Relaxed structures from a DFT study of these cases:
- triisobutylaluminium adsorbed on a full inhibitor layer of (dimethylamino)trimethylsilane (bound by SiMe3(NMe2) + H* → SiC3H9* + C2H7N; 2.8 per nm²) on amorphous SiO2 with 4.1 OH per nm²
- the reaction O-H* + Al(iBu)3 → O-Al(iBu)2* + isobutane (Al(iBu)3 = triisobutylaluminium) at a full inhibitor layer of (dimethylamino)trimethylsilane (bound by SiMe3(NMe2) + H* → SiC3H9* + C2H7N; 2.8 per nm²) on amorphous SiO2 with 4.1 OH per nm²
- the reaction O-[C3H9Si]* + Al(iBu)3 → O-Al(iBu)2* + [C3H9Si]iBu (Al(iBu)3 = triisobutylaluminium) at a full inhibitor layer of (dimethylamino)trimethylsilane (bound by SiMe3(NMe2) + H* → SiC3H9* + C2H7N; 2.8 per nm²) on amorphous SiO2 with 4.1 OH per nm²
- triisobutylaluminium adsorbed on a full inhibitor layer of (dimethylamino)trimethylsilane (bound by SiMe3(NMe2) + H* → SiC3H9* + C2H7N; 2.8 per nm²), less one molecule per cell, on amorphous SiO2 with 4.1 OH per nm²
- the reaction O-H* + Al(iBu)3 → O-Al(iBu)2* + isobutane (Al(iBu)3 = triisobutylaluminium) at a full inhibitor layer of (dimethylamino)trimethylsilane (bound by SiMe3(NMe2) + H* → SiC3H9* + C2H7N; 2.8 per nm²), less one molecule per cell, on amorphous SiO2 with 4.1 OH per nm²
- the reaction O-[C3H9Si]* + Al(iBu)3 → O-Al(iBu)2* + [C3H9Si]iBu (Al(iBu)3 = triisobutylaluminium) at a full inhibitor layer of (dimethylamino)trimethylsilane (bound by SiMe3(NMe2) + H* → SiC3H9* + C2H7N; 2.8 per nm²), less one molecule per cell, on amorphous SiO2 with 4.1 OH per nm²

They can include metastable forms and reference structures, such as a clean host or a free molecule. Learned potentials proposed many of the starting structures, and made any amorphous part.

A slab (AlC20H61O60Si33), relaxed in r2SCAN+rVV10 with the first 34 atoms held:
175
Lattice="12.0481 0 0 -0.1842 12.0409 0 0 0 30" pbc="T T F"
H 6.495 8.504 6
H 1.397 2.37 6.221
H 5.891 4.253 6.189
H 11.44 11.547 6.236
O 0.269 11.591 6.618
O 0.771 2.226 6.933
O 8.161 3.645 7.092
H 10.633 4.226 7.212
Si 6.606 3.958 7.436
Si 6.571 8.685 7.449
Si 0.771 0.764 7.654
O 7.192 10.182 7.744
H 2.94 4.14 7.884
Si 9.444 3.98 8.027
O 5.941 2.668 8.148
O 7.549 7.546 8.092
O 5.076 8.57 8.086
O 2.237 0.405 8.21
O 6.488 5.182 8.481
O 9.145 0.083 8.704
O 11.695 0.874 8.784
O 9.067 5.368 8.81
O 3.884 10.753 8.875
O 9.703 2.679 8.951
Si 7.654 6.183 8.968
Si 7.948 10.878 9.001
Si 3.326 0.06 9.346
Si 10.2 1.178 9.301
Si 4.285 9.267 9.312
O 8.806 9.659 9.647
O 2.968 8.441 9.835
O 6.863 11.426 10.101
O 5.329 9.28 10.562
O 2.308 11.819 10.685
Si 3.012 4.317 9.329
O 3.01 5.908 9.485
O 4.468 1.165 9.662
Si 5.353 2.518 9.656
O 4.374 3.747 9.99
O 1.79 3.632 10.142
O 7.346 6.418 10.541
Si 2.834 7.034 10.603
O 6.54 2.623 10.765
O 10.345 1.106 10.908
Si 9.227 9.475 11.204
O 1.392 6.785 11.322
O 10.699 10.051 11.457
O 11.742 3.298 11.559
O 4.123 7.047 11.605
O 9.057 3.187 11.723
Si 1.309 3.351 11.663
O 9.046 7.96 11.707
Si 7.136 11.471 11.712
Si 10.467 2.38 11.917
Si 4.99 8.403 11.918
Si 7.624 2.459 11.951
Si 7.709 7.07 11.974
Si 1.989 0.324 12.113
O 7.918 0.875 12.09
O 8.218 10.361 12.088
O 1.98 1.957 12.18
O 0.283 11.928 12.348
O 6.44 7.98 12.482
O 1.728 4.593 12.658
Si 1.178 6.133 12.812
Si 11.376 10.705 12.772
O 5.942 11.195 12.769
O 4.026 9.277 12.873
O 8.015 6.029 13.161
O 2.738 11.636 13.218
O 0.28 9.5 13.289
O 10.706 1.892 13.429
H 4.588 2.5 13.365
O 7.12 2.898 13.427
O 11.78 6.057 13.554
O 1.937 7.264 13.718
O 10.257 11.346 13.785
Si 3.388 10.324 13.925
H 5.577 5.194 14.033
H 3.151 3.019 14.224
C 4.106 2.499 14.342
Si 1.155 8.589 14.303
Si 5.99 11.287 14.408
Si 10.237 0.778 14.507
H 3.894 1.475 14.639
H 3.958 5.458 14.647
O 6.285 0.79 14.8
Si 7.304 2.021 14.787
H 0.984 2.607 14.812
Si 8.274 6.371 14.759
H 7.186 8.352 14.81
O 9.76 7.031 14.854
O 2.32 9.545 14.857
O 4.536 10.822 14.925
O 8.763 1.348 14.969
C 4.981 5.213 14.95
Si 11.298 6.659 15.023
O 7.122 10.415 15.153
O 7.211 7.495 15.254
O 0.079 8.037 15.359
H 2.236 0.063 15.522
Si 4.964 3.495 15.642
H 5.35 6.018 15.578
O 8.193 5.102 15.691
O 11.105 0.691 15.837
C 0.792 2.824 15.867
H -0.053 3.511 15.909
O 6.639 3.003 15.96
H 1.665 3.339 16.263
O 11.646 5.71 16.278
H 2.619 5.994 16.312
C 1.774 0.002 16.506
H 9.735 9.914 16.558
Si 0.381 1.211 16.687
H 1.25 11.017 16.662
Si 7.315 10.263 16.839
H 2.346 7.643 16.875
H 8.947 8.379 16.926
Al 7.582 4.33 17.137
C 2.25 6.591 17.149
H 5.7 8.382 17.107
H 2.552 0.196 17.249
H 3.501 2.25 17.151
C 8.948 9.443 17.155
H 8.454 0.457 17.311
C 4.123 3.14 17.259
H 4.921 9.961 17.281
H 6.688 0.52 17.458
C 5.822 9.388 17.509
H 3.494 3.965 17.59
H 5.309 5.572 17.648
Si 0.514 6.1 17.635
C 7.388 11.946 17.635
H 9.932 3.632 17.824
H 6.75 6.475 17.872
H 4.849 2.953 18.046
H 2.925 6.413 17.992
H 11.763 8.414 17.956
H 8.841 2.29 18.053
C 6.29 5.505 18.133
C 8.937 3.37 18.209
H 9.214 9.57 18.208
H 1.474 3.943 18.408
C 11.924 1.197 18.466
C 11.739 7.498 18.547
H 11.018 1.772 18.634
H 5.898 9.315 18.595
H 11.796 3.987 18.731
C 0.654 4.59 18.718
H 7.473 11.801 18.717
H 11.718 0.161 18.752
H 10.697 7.278 18.784
H 0.656 1.576 19.129
H 8.893 5.829 19.364
H 4.504 7.075 19.548
H 0.213 7.687 19.489
C 8.849 3.672 19.72
H 0.86 4.904 19.745
C 6.041 5.533 19.66
H 4.162 4.441 19.775
H 5.588 3.409 19.929
H 10.422 5.142 19.898
H 6.117 7.686 19.909
H 7.794 3.612 20.007
C 9.341 5.084 20.027
C 5.426 6.863 20.097
C 5.176 4.39 20.181
H 6.997 5.463 20.177
H 9.291 1.648 20.402
H 10.665 2.753 20.509
C 9.581 2.678 20.624
H 9.12 5.375 21.058
H 5.191 6.86 21.165
H 5.095 4.441 21.27
H 9.35 2.874 21.675

A slab (AlC24H71O60Si33), relaxed in r2SCAN+rVV10 with the first 34 atoms held:
189
Lattice="12.0481 0 0 -0.1842 12.0409 0 0 0 30" pbc="T T F"
H 6.495 8.504 6
H 1.397 2.37 6.221
H 5.891 4.253 6.189
H 11.44 11.547 6.236
O 0.269 11.591 6.618
O 0.771 2.226 6.933
O 8.161 3.645 7.092
H 10.633 4.226 7.212
Si 6.606 3.958 7.436
Si 6.571 8.685 7.449
Si 0.771 0.764 7.654
O 7.192 10.182 7.744
H 2.94 4.14 7.884
Si 9.444 3.98 8.027
O 5.941 2.668 8.148
O 7.549 7.546 8.092
O 5.076 8.57 8.086
O 2.237 0.405 8.21
O 6.488 5.182 8.481
O 9.145 0.083 8.704
O 11.695 0.874 8.784
O 9.067 5.368 8.81
O 3.884 10.753 8.875
O 9.703 2.679 8.951
Si 7.654 6.183 8.968
Si 7.948 10.878 9.001
Si 3.326 0.06 9.346
Si 10.2 1.178 9.301
Si 4.285 9.267 9.312
O 8.806 9.659 9.647
O 2.968 8.441 9.835
O 6.863 11.426 10.101
O 5.329 9.28 10.562
O 2.308 11.819 10.685
Si 3.016 4.3 9.327
O 3.003 5.894 9.473
O 4.469 1.166 9.663
Si 5.361 2.517 9.663
O 4.385 3.752 9.987
O 1.806 3.582 10.132
O 7.329 6.429 10.53
Si 2.843 7.024 10.586
O 6.536 2.626 10.787
O 10.352 1.111 10.907
Si 9.213 9.494 11.205
O 1.406 6.776 11.31
O 10.675 10.094 11.447
O 11.776 3.278 11.582
O 4.133 7.036 11.586
O 9.055 3.194 11.713
Si 1.348 3.319 11.667
O 9.054 7.969 11.68
Si 7.111 11.478 11.719
Si 10.468 2.39 11.91
Si 7.726 7.072 11.948
Si 4.988 8.393 11.917
Si 7.625 2.462 11.975
Si 2.01 0.309 12.127
O 7.916 0.874 12.088
O 8.177 10.347 12.096
O 2.025 1.939 12.214
O 0.305 11.904 12.361
O 6.437 7.947 12.496
O 1.82 4.571 12.617
Si 1.227 6.087 12.782
Si 11.377 10.696 12.771
O 5.894 11.233 12.764
O 4.021 9.242 12.898
O 8.104 5.996 13.089
O 2.752 11.619 13.237
O 0.211 9.44 13.281
O 10.658 1.907 13.427
O 7.165 2.886 13.474
O 11.824 5.926 13.491
O 1.915 7.239 13.723
O 10.293 11.334 13.811
Si 3.349 10.283 13.944
Si 1.069 8.53 14.3
H 7.494 8.557 14.357
Si 5.915 11.338 14.408
Si 10.244 0.77 14.495
H 4.435 3.427 14.6
Si 8.375 6.453 14.643
O 8.223 8.055 14.732
O 6.139 0.857 14.791
Si 7.311 1.965 14.82
O 2.221 9.533 14.84
O 8.72 1.16 14.934
O 4.504 10.764 14.955
H 4.941 5.033 15.13
Si 11.468 6.334 15.051
O 7.106 10.505 15.088
O 9.879 6.166 15.15
O -0.04 7.886 15.293
C 4.494 4.095 15.466
O 7.348 5.708 15.637
H 7.433 4.749 15.749
O 11.183 0.841 15.774
H 3.468 4.294 15.783
O 7.003 2.911 16.096
H 2.774 7.093 16.138
O 0.154 5.492 16.199
H 9.735 9.052 16.18
H 1.762 2.358 16.432
H 9.986 10.771 16.464
H 1.662 11.399 16.511
H 4.392 1.034 16.745
H 6.579 7.898 16.747
Si 7.589 10.203 16.673
Si 5.507 3.289 16.808
C 9.411 9.901 16.774
H 3.668 8.407 16.883
H 0.338 3.241 16.955
C 2.962 7.601 17.09
H 0.318 10.441 17.14
Si 12.022 0.832 17.19
C 0.979 2.39 17.194
C 0.881 11.369 17.273
H 7.896 0.554 17.432
H 2.036 8.103 17.417
C 6.585 8.796 17.363
C 4.602 1.81 17.481
H 5.554 9.128 17.506
H 2.734 4.604 17.683
H 4.41 6.213 17.728
C 7.172 11.69 17.715
H 6.104 11.896 17.662
H 8.774 3.509 17.829
H 10.315 4.34 17.8
Al 0.696 6.053 17.759
H 9.649 9.705 17.823
H 3.646 2.181 17.861
H 11.245 8.02 17.857
H 6.393 5.288 18.041
H 8.83 5.251 18.016
C 3.476 6.612 18.131
H 1.453 2.571 18.161
H 1.376 11.32 18.248
H 5.13 1.37 18.328
C 5.947 4.324 18.286
C 9.337 4.323 18.29
C 2.468 5.446 18.328
H 6.975 8.521 18.348
H 10.128 1.697 18.486
C 10.793 0.838 18.584
H 9.99 11.98 18.585
C 11.587 7.357 18.663
H 7.41 11.474 18.761
H 6.667 3.758 18.881
H 5.065 4.487 18.907
H 10.671 6.867 19.02
H 4.51 8.123 19.299
H 11.122 10.053 19.332
H 2.51 5.063 19.353
C 3.805 7.303 19.448
H 1.069 8.658 19.447
H 11.29 0.904 19.556
H 11.719 3.297 19.615
C 0.129 8.213 19.8
H 2.909 7.712 19.918
Si 9.503 4.124 20.161
H 4.253 6.597 20.153
C 11.255 9.373 20.173
H 8.789 1.72 20.33
H 11.846 4.841 20.423
C 11.348 3.864 20.478
H 10.268 9.001 20.467
H 7.457 2.814 20.71
H 7.751 5.76 20.719
H 9.314 6.568 20.69
H 1.541 2.312 20.847
C 8.532 2.658 20.823
H 1.117 6.557 20.826
C 8.804 5.654 20.997
C 0.44 7.386 21.044
H 11.66 9.95 21.009
H 11.568 6.965 21.459
C 1.256 2.891 21.729
H 1.805 3.838 21.696
H 11.289 2.182 21.808
C 11.8 3.153 21.76
H 0.904 8 21.82
H 8.724 2.533 21.893
H 8.853 5.595 22.087
H 1.587 2.344 22.615
C 11.425 3.945 23.01
H 11.885 4.937 22.984
H 10.346 4.081 23.096
H 11.771 3.44 23.915

A slab (AlC17H53O60Si32), relaxed in r2SCAN+rVV10 with the first 34 atoms held:
163
Lattice="12.0481 0 0 -0.1842 12.0409 0 0 0 30" pbc="T T F"
H 6.495 8.504 6
H 1.397 2.37 6.221
H 5.891 4.253 6.189
H 11.44 11.547 6.235
O 0.269 11.591 6.618
O 0.771 2.226 6.933
O 8.161 3.645 7.092
H 10.633 4.226 7.212
Si 6.606 3.958 7.436
Si 6.571 8.685 7.449
Si 0.771 0.764 7.654
O 7.192 10.182 7.744
H 2.94 4.14 7.884
Si 9.444 3.98 8.027
O 5.941 2.668 8.148
O 7.549 7.546 8.092
O 5.076 8.57 8.086
O 2.237 0.405 8.21
O 6.488 5.182 8.481
O 9.145 0.083 8.704
O 11.695 0.874 8.784
O 9.067 5.368 8.81
O 3.884 10.753 8.875
O 9.703 2.679 8.951
Si 7.654 6.183 8.968
Si 7.948 10.878 9.001
Si 3.326 0.06 9.346
Si 10.2 1.178 9.301
Si 4.285 9.267 9.312
O 8.806 9.659 9.647
O 2.968 8.441 9.835
O 6.863 11.426 10.101
O 5.329 9.28 10.562
O 2.308 11.819 10.685
Si 3.023 4.289 9.325
O 3.037 5.886 9.452
O 4.471 1.161 9.66
Si 5.365 2.51 9.664
O 4.388 3.741 9.993
O 1.811 3.576 10.135
O 7.295 6.428 10.519
Si 2.867 7.015 10.559
O 6.534 2.61 10.791
O 10.349 1.102 10.906
Si 9.205 9.478 11.209
O 1.418 6.772 11.25
O 10.671 10.04 11.514
O 11.754 3.276 11.558
O 4.138 7.032 11.581
O 9.041 3.188 11.713
Si 1.324 3.301 11.659
O 9.036 7.948 11.655
Si 7.107 11.473 11.723
Si 10.453 2.385 11.905
Si 7.7 7.071 11.932
Si 4.984 8.394 11.918
Si 7.616 2.45 11.986
Si 1.992 0.274 12.136
O 7.921 0.864 12.093
O 8.167 10.333 12.095
O 1.966 1.907 12.215
O 0.314 11.801 12.401
O 6.43 7.954 12.498
O 1.782 4.564 12.607
Si 1.215 6.092 12.709
O 5.895 11.239 12.779
O 4.013 9.231 12.904
Si 11.338 10.65 12.854
O 8.064 5.982 13.059
O 2.745 11.593 13.246
O 11.754 6.011 13.308
O 10.656 1.907 13.42
O 7.146 2.87 13.48
O 0.077 9.369 13.476
O 1.897 7.216 13.684
O 10.26 11.35 13.854
Si 3.347 10.265 13.96
Si 1.079 8.468 14.36
H 7.617 8.652 14.419
Si 5.914 11.332 14.426
Si 10.243 0.8 14.522
H 4.316 3.138 14.612
Si 8.361 6.459 14.597
O 8.337 8.067 14.682
O 6.154 0.844 14.837
Si 7.303 1.982 14.849
H 4.81 4.817 14.876
Si 11.437 6.177 14.901
O 2.232 9.484 14.862
O 8.724 1.198 14.971
O 4.497 10.761 14.965
O 9.861 6.082 15.058
O 7.09 10.466 15.101
C 4.401 3.929 15.364
O 0.087 7.688 15.432
O 7.323 5.755 15.601
H 3.389 4.163 15.702
H 7.388 4.794 15.721
O 11.219 0.895 15.769
O 0.174 5.291 15.958
O 6.988 2.963 16.097
H 9.749 9.283 16.217
H 3.123 6.877 16.431
H 1.898 2.186 16.558
Si 7.478 10.15 16.719
H 9.789 10.985 16.687
H 0.582 3.326 16.813
Si 5.478 3.371 16.777
H 5.564 8.6 16.848
H 1.375 11.306 16.838
C 9.317 10.024 16.888
H 4.466 1.093 16.988
H 7.07 7.695 17.002
Al 0.7 6.545 17.128
C 1.054 2.427 17.209
Si 11.91 1.009 17.264
C 6.571 8.624 17.273
C 2.646 6.577 17.376
H 3.311 9.251 17.428
H 7.436 0.492 17.475
H 2.922 5.519 17.492
H 6.004 5.656 17.631
H -0.054 10.595 17.597
C 0.601 11.469 17.594
C 4.7 1.929 17.65
H 10.47 7.376 17.658
H 5.774 11.598 17.759
C 6.864 11.556 17.769
H 9.564 9.745 17.917
H 3.762 2.286 18.082
C 5.827 4.671 18.059
H 9.619 5.002 18.109
H 9.895 2.101 18.19
H 1.449 2.649 18.205
C 11.315 7.155 18.329
H 6.46 8.645 18.361
C 2.954 8.868 18.387
H 1.878 9.06 18.434
C 10.546 1.281 18.503
H 5.322 1.568 18.469
H 11.213 4.347 18.476
H 4.329 7.246 18.537
C 3.24 7.379 18.54
H 9.928 0.388 18.616
H 6.706 4.392 18.648
H 1.104 11.513 18.564
H 4.98 4.743 18.746
H 11.591 8.131 18.754
H 7.171 11.378 18.804
C 10.365 4.887 18.904
H 3.427 9.452 19.182
C 10.776 6.252 19.448
H 10.949 1.535 19.486
H 8.77 7.057 19.453
H 9.93 4.26 19.686
C 2.722 6.868 19.882
H 2.908 5.797 19.998
H 1.643 7.031 19.968
H 11.569 6.093 20.191
C 9.594 6.909 20.159
H 9.869 7.887 20.562
H 3.201 7.384 20.717
H 9.223 6.294 20.983

A molecule (C7H18Si), relaxed in r2SCAN+rVV10:
26
C7H18Si
Si -0.935 0.266 -0.817
C -1.288 1.904 0.022
H -0.575 2.671 -0.29
H -2.288 2.264 -0.229
H -1.23 1.825 1.11
C -2.196 -1.01 -0.269
H -1.976 -1.99 -0.701
H -3.196 -0.722 -0.605
H -2.234 -1.129 0.815
C -1.099 0.472 -2.673
H -0.418 1.239 -3.051
H -2.114 0.762 -2.952
H -0.867 -0.46 -3.195
C 0.609 -0.801 2.017
C 1.394 -0.034 0.957
C 2.874 -0.406 1.025
C 0.837 -0.271 -0.454
H 1.051 -0.667 3.007
H -0.43 -0.473 2.071
H 0.608 -1.872 1.792
H 1.306 1.037 1.182
H 3.457 0.154 0.291
H 3.009 -1.47 0.812
H 3.291 -0.208 2.015
H 0.937 -1.336 -0.702
H 1.474 0.256 -1.176

A slab (AlC21H63O60Si32), relaxed in r2SCAN+rVV10 with the first 34 atoms held:
177
Lattice="12.0481 0 0 -0.1842 12.0409 0 0 0 30" pbc="T T F"
H 6.495 8.504 6
H 1.397 2.37 6.221
H 5.891 4.253 6.189
H 11.44 11.547 6.236
O 0.269 11.591 6.618
O 0.771 2.226 6.933
O 8.161 3.645 7.092
H 10.633 4.226 7.212
Si 6.606 3.958 7.436
Si 6.571 8.685 7.449
Si 0.771 0.764 7.654
O 7.192 10.182 7.744
H 2.94 4.14 7.884
Si 9.444 3.98 8.027
O 5.941 2.668 8.148
O 7.549 7.546 8.092
O 5.076 8.57 8.086
O 2.237 0.405 8.21
O 6.488 5.182 8.481
O 9.145 0.083 8.704
O 11.695 0.874 8.784
O 9.067 5.368 8.81
O 3.884 10.753 8.875
O 9.703 2.679 8.951
Si 7.654 6.183 8.968
Si 7.948 10.878 9.001
Si 3.326 0.06 9.346
Si 10.2 1.178 9.301
Si 4.285 9.267 9.312
O 8.806 9.659 9.647
O 2.968 8.441 9.835
O 6.863 11.426 10.101
O 5.329 9.28 10.562
O 2.308 11.819 10.685
Si 3.008 4.302 9.331
O 3.004 5.897 9.48
O 4.469 1.165 9.661
Si 5.357 2.519 9.66
O 4.377 3.749 9.986
O 1.799 3.6 10.151
O 7.287 6.45 10.514
Si 2.842 7.028 10.59
O 6.538 2.64 10.772
O 10.348 1.102 10.905
Si 9.206 9.481 11.212
O 1.404 6.786 11.314
O 10.694 9.998 11.494
O 11.74 3.286 11.563
O 4.127 7.046 11.596
O 9.052 3.193 11.734
Si 1.308 3.321 11.672
O 9.01 7.961 11.7
Si 7.116 11.49 11.719
Si 10.457 2.374 11.917
Si 7.677 7.075 11.937
Si 4.98 8.405 11.92
Si 7.614 2.467 11.968
Si 1.991 0.296 12.126
O 7.926 0.886 12.06
O 8.19 10.364 12.09
O 1.964 1.927 12.212
O 0.309 11.824 12.355
O 6.415 7.947 12.53
O 1.733 4.572 12.65
Si 1.203 6.111 12.787
Si 11.389 10.628 12.812
O 5.905 11.277 12.776
O 4.025 9.273 12.886
O 8.018 5.943 13.029
O 2.739 11.628 13.244
O 10.695 1.869 13.419
O 0.207 9.384 13.397
O 7.113 2.879 13.453
O 11.765 6.06 13.459
O 1.957 7.21 13.73
O 10.301 11.299 13.821
Si 3.373 10.31 13.945
Si 1.164 8.502 14.365
Si 5.918 11.377 14.424
Si 10.24 0.742 14.489
Si 8.388 6.139 14.599
H 5.268 4.961 14.724
O 9.718 7.075 14.706
O 6.112 0.896 14.838
O 8.7 1.135 14.847
Si 7.31 1.968 14.801
H 4.294 3.492 14.851
Si 11.245 6.62 14.911
H 6.61 7.447 14.881
O 2.308 9.507 14.865
O 4.506 10.808 14.956
O 7.086 10.535 15.114
O 8.858 4.773 15.328
C 4.723 4.321 15.42
O 7.133 6.802 15.368
O 0.146 7.823 15.438
H 8.207 4.124 15.688
O 11.117 0.828 15.804
H 3.894 4.901 15.836
H 10.493 4.906 16.031
O 7.154 2.958 16.075
O 11.305 5.463 16.094
H 9.356 8.863 16.173
H 9.857 10.547 16.221
H 1.919 1.864 16.371
H 1.535 11.077 16.417
C 9.239 9.799 16.718
Si 7.474 10.323 16.74
Si 5.799 3.698 16.803
H 1.975 5.509 16.845
H 0.083 10.197 16.92
H 0.7 2.979 16.99
H 2.952 7.85 17.037
C 0.718 11.059 17.137
Si 12.016 0.62 17.179
H 4.503 1.618 17.236
C 1.186 2.02 17.168
H 6.554 8.053 17.208
H 5.284 9.289 17.215
H 8.055 0.689 17.35
C 6.318 9.076 17.496
H 6.377 0.199 17.633
H 7.491 5.344 17.637
H 9.632 9.646 17.721
C 7.232 11.911 17.683
C 4.877 2.457 17.826
H 5.85 5.936 17.832
H 10.146 3.693 17.882
C 6.475 5.044 17.901
C 1.733 5.485 17.919
H 11.218 8.158 17.891
H 1.732 2.091 18.111
Al 11.798 5.655 18.091
H 9.824 7.14 18.068
C 2.594 7.853 18.071
H 1.568 8.228 18.061
H 1.163 10.884 18.121
H 1.973 4.462 18.235
H 4.012 2.967 18.263
H 10.099 1.38 18.549
C 10.822 7.336 18.496
C 10.844 0.59 18.618
H 5.487 2.073 18.645
H 3.699 6.106 18.569
H 3.21 8.56 18.633
H 6.38 9.137 18.587
C 10.766 4.063 18.718
C 2.658 6.451 18.666
H 7.461 11.727 18.737
H 10.137 11.673 18.657
H 11.438 3.228 18.948
H 6.486 4.72 18.943
H 8.222 3.071 19.168
H 11.376 0.716 19.565
H 11.24 9.882 19.618
H 8.854 9.043 19.66
H 9.342 5.258 19.811
C 9.856 4.295 19.935
H 8.507 7.359 20.048
C 10.635 7.833 19.953
H 0.531 8.822 20.046
C 8.773 3.225 20.099
C 2.334 6.455 20.158
C 11.529 9.035 20.248
H 1.307 6.793 20.33
C 9.18 8.192 20.265
H 9.215 2.267 20.384
H 2.424 5.45 20.579
H 10.914 7.043 20.66
H 2.998 7.118 20.718
H 8.054 3.5 20.878
H 11.505 5.088 21.13
C 10.69 4.365 21.212
H 9.054 8.466 21.316
H 11.442 9.35 21.291
H 11.144 3.389 21.412
H 10.085 4.636 22.08

A slab (AlC21H63O60Si32), relaxed in r2SCAN+rVV10 with the first 34 atoms held:
177
Lattice="12.0481 0 0 -0.1842 12.0409 0 0 0 30" pbc="T T F"
H 6.495 8.504 6
H 1.397 2.37 6.221
H 5.891 4.253 6.189
H 11.44 11.547 6.236
O 0.269 11.591 6.618
O 0.771 2.226 6.933
O 8.161 3.645 7.092
H 10.633 4.226 7.212
Si 6.606 3.958 7.436
Si 6.571 8.685 7.449
Si 0.771 0.764 7.654
O 7.192 10.182 7.744
H 2.94 4.14 7.884
Si 9.444 3.98 8.027
O 5.941 2.668 8.148
O 7.549 7.546 8.092
O 5.076 8.57 8.086
O 2.237 0.405 8.21
O 6.488 5.182 8.481
O 9.145 0.083 8.704
O 11.695 0.874 8.784
O 9.067 5.368 8.81
O 3.884 10.753 8.875
O 9.703 2.679 8.951
Si 7.654 6.183 8.968
Si 7.948 10.878 9.001
Si 3.326 0.06 9.346
Si 10.2 1.178 9.301
Si 4.285 9.267 9.312
O 8.806 9.659 9.647
O 2.968 8.441 9.835
O 6.863 11.426 10.101
O 5.329 9.28 10.562
O 2.308 11.819 10.685
Si 3.007 4.312 9.332
O 2.984 5.904 9.495
O 4.465 1.17 9.662
Si 5.353 2.523 9.658
O 4.379 3.759 9.981
O 1.802 3.608 10.155
O 7.304 6.446 10.522
Si 2.83 7.036 10.609
O 6.535 2.642 10.769
O 10.355 1.109 10.904
Si 9.22 9.482 11.206
O 1.399 6.794 11.355
O 11.742 3.31 11.55
O 10.708 10.016 11.459
O 4.124 7.052 11.604
O 9.05 3.201 11.715
Si 1.31 3.338 11.676
O 9.023 7.964 11.703
Si 7.128 11.484 11.718
Si 10.461 2.394 11.899
Si 7.687 7.079 11.946
Si 4.982 8.409 11.922
Si 7.617 2.468 11.956
Si 2.013 0.315 12.128
O 7.927 0.886 12.052
O 8.212 10.369 12.087
O 1.971 1.945 12.212
O 0.334 11.838 12.364
O 6.421 7.957 12.524
O 1.732 4.58 12.667
Si 1.208 6.119 12.836
Si 11.401 10.64 12.781
O 5.932 11.244 12.785
O 4.02 9.282 12.879
O 8.024 5.965 13.061
O 2.789 11.672 13.24
O 0.214 9.385 13.345
O 10.706 1.894 13.4
O 7.128 2.877 13.445
O 11.795 6.039 13.575
O 1.963 7.238 13.758
O 10.307 11.311 13.782
Si 3.393 10.336 13.938
Si 1.166 8.546 14.353
Si 5.96 11.344 14.434
Si 10.265 0.752 14.456
Si 8.38 6.192 14.633
H 4.386 3.486 14.699
O 9.719 7.118 14.72
O 6.15 0.866 14.825
O 8.73 1.137 14.836
Si 7.332 1.956 14.784
H 5.252 5.024 14.824
O 2.291 9.573 14.845
H 6.663 7.594 14.927
Si 11.244 6.685 14.98
O 4.543 10.779 14.959
O 7.135 10.51 15.128
C 4.703 4.27 15.393
O 8.83 4.853 15.424
O 7.129 6.886 15.382
O 0.136 7.921 15.441
H 8.178 4.179 15.729
O 11.164 0.822 15.754
H 3.803 4.741 15.796
H 1.769 2.415 15.934
O 7.145 2.937 16.057
H 9.578 8.965 16.152
H 10.032 10.663 16.207
H 10.474 5.114 16.318
O 11.282 5.668 16.294
H 1.835 11.578 16.257
H 2.027 6.155 16.401
H 0.445 3.365 16.62
C 9.419 9.902 16.684
Si 7.632 10.342 16.731
C 1.098 2.507 16.794
Si 5.727 3.562 16.772
H 3.162 8.457 16.907
Si 0.138 0.941 17.044
H 4.48 1.41 17.013
H 0.592 10.579 17.021
H 5.618 8.931 17.108
C 1.115 11.537 17.075
H 8.148 0.721 17.326
H 2.259 4.844 17.521
H 6.778 5.682 17.536
C 2.015 5.913 17.475
H 7.082 8.047 17.53
C 6.606 9.026 17.564
H 6.497 0.176 17.665
C 4.792 2.229 17.664
H 1.708 2.736 17.668
H 4.106 6.405 17.732
H 9.788 9.769 17.7
C 7.363 11.923 17.676
C 6.384 4.778 18.001
C 2.998 8.197 17.954
H 11.832 8.691 18.02
H 1.688 11.538 18.008
H 3.89 2.687 18.08
Al 0.143 6.104 18.146
C 3.138 6.694 18.169
H 2 8.544 18.222
H 10.378 7.783 18.254
H 5.364 1.822 18.499
C 11.128 0.93 18.565
H 10.388 1.731 18.558
H 7.191 4.299 18.561
C 11.412 7.873 18.615
H 3.721 8.758 18.552
H 6.452 9.292 18.613
H 10.409 12.021 18.637
H 5.618 5.076 18.718
H 7.635 11.737 18.72
H 9.633 3.836 18.779
H 9.144 6.237 19.047
H 0.005 3.72 19.136
C 11.537 4.663 19.357
H 11.732 1.039 19.469
C 10.061 4.345 19.658
C 3.193 6.338 19.652
H 3.324 5.261 19.795
C 9.22 5.591 19.923
H 10.07 10.042 19.889
H 0.556 10.062 19.881
C 11.355 8.309 20.099
H 9.184 8.531 20.133
H 8.206 5.328 20.232
H 2.261 6.616 20.157
H 4.011 6.852 20.164
H -0.055 4.986 20.313
H 1.456 8.627 20.367
C 10.078 9.086 20.424
C 0.513 9.157 20.496
H 9.662 6.176 20.732
H 11.362 7.419 20.742
H 10.531 2.514 20.756
C 9.92 3.409 20.86
H 8.881 3.098 21.011
H 10.006 9.312 21.492
H 0.444 9.468 21.542
H 10.245 3.928 21.767
